Crystal & Case & Theory & Remark & Result \\
\hline
amorphous SiO$_2$ with 4.1×10¹⁴ OH/cm² & reaction [C6H4N3]* + MoO2Cl2 → Cl* + [C6H4N3]MoO2Cl at a full inhibitor layer of benzotriazole (bound by benzotriazole + OH* → C6H4N3* + H2O; 2.1 per nm²), cell footprint 1.45 nm², gas pressure set to 10 Pa & transition-state theory on rev-vdW-DF2//r2SCAN+rVV10 & not checked against measurements; an unconfirmed saddle; one patch of a glass that a learned potential made; the slab has a lower form; with estimated vibrations & log10 of the rate constant from the adsorbed state in s⁻¹ at 400 °C 2.3 \\
a-Si$_3$N$_4$ surface bearing 4.3 NH$_2$ groups and 4.3 NH groups per nm² & reaction MoOF4 → MoOF3* + F*, cell footprint 1.16 nm², gas pressure set to 10 Pa & transition-state theory on rev-vdW-DF2//r2SCAN+rVV10 & this method missed its lab check on sticking probabilities; an electron probably moves on adsorption; its edge-sharing tetrahedra may be unusually reactive; one patch of a glass that a learned potential made; the slab has a lower form; with estimated vibrations & log10 of the rate constant from the adsorbed state in s⁻¹ at 250 °C 2.5 \\